Relaxed structures from a DFT study of the reaction Si2H6* + Cl* → SiH3SiH2* + HCl* on Ru/Si-terminated CsCl-type RuSi(110) precovered with 7.2 Cl per nm²

They can include metastable forms and reference structures, such as a clean host or a free molecule. Learned potentials proposed many of the starting structures, and made any amorphous part.

A slab (Cl7Ru32Si32), relaxed in rev-vdW-DF2 with the first 32 atoms held:
71
Lattice="10.1525 0 0 -3.3842 9.5719 0 0 0 25" pbc="T T F"
Ru 0.846 1.196 6
Si 3.384 1.196 6
Ru 5.922 1.196 6
Si 8.46 1.196 6
Si 0 3.59 6
Ru 2.538 3.59 6
Si 5.076 3.59 6
Ru 7.614 3.59 6
Ru -0.846 5.982 6
Si 1.692 5.982 6
Ru 4.23 5.982 6
Si 6.768 5.982 6
Si -1.692 8.375 6
Ru 0.846 8.375 6
Si 3.384 8.375 6
Ru 5.922 8.375 6
Si 0 0 8.072
Ru 2.538 0 8.072
Si 5.076 0 8.072
Ru 7.614 0 8.072
Ru -0.846 2.393 8.072
Si 1.692 2.393 8.072
Ru 4.23 2.393 8.072
Si 6.768 2.393 8.072
Si -1.692 4.786 8.072
Ru 0.846 4.786 8.072
Si 3.384 4.786 8.072
Ru 5.922 4.786 8.072
Ru -2.538 7.179 8.072
Si 0 7.179 8.072
Ru 2.538 7.179 8.072
Si 5.076 7.179 8.072
Ru 0.833 1.211 10.043
Ru 5.901 1.166 10.032
Ru 7.633 3.582 10.043
Ru 5.9 8.345 10.032
Ru 2.528 3.585 10.099
Ru 4.231 5.941 10.1
Ru -0.847 5.971 10.099
Ru 0.807 8.362 10.101
Si 3.402 8.4 10.144
Si 3.354 1.185 10.174
Si 8.476 1.219 10.209
Si 5.107 3.54 10.206
Si 0.006 3.598 10.198
Si 1.7 5.993 10.186
Si 6.767 5.95 10.174
Si -1.75 8.388 10.206
Ru 7.673 0.083 12.129
Ru 4.266 2.292 12.122
Ru 5.949 4.68 12.113
Ru 7.507 7.178 12.122
Ru 2.592 7.254 12.088
Ru -0.955 9.562 12.113
Si 5.169 0.055 12.153
Ru -0.778 2.489 12.223
Ru 0.85 4.79 12.206
Si 5.097 7.285 12.153
Si 1.768 2.355 12.324
Si 8.4 4.845 12.323
Si 3.382 4.87 12.32
Si 0.08 7.203 12.319
Si 0.014 0.075 12.85
Si 6.835 2.432 12.849
Cl 3.014 2.337 14.305
Cl 0.027 3.626 14.328
Cl 4.562 5.226 14.273
Cl 7.967 6.011 14.305
Cl 0.023 8.432 14.272
Cl 6.777 2.221 14.944
Cl 6.604 9.523 14.944
